DFT results

4H-SiC (P63mc), Cl on C's site next to vanadium (V, which isn't a vacancy) on Si's site, 4H polytype, charge +3, spin 1/2, on the quasi-cubic site of C and the quasi-cubic site of Si, about Cs symmetry, nucleus: V with 4 C at 1.88 to 2.22 Å, 1 Cl at 2.47 Å and 3 Si at 2.57 to 2.62 Å, part of the defect and with the most spin by DD-PBE0 on HSE06 geometries (remark: not checked against measurements) -> vanadium-51 quadrupolar coupling CQ -8.58 MHz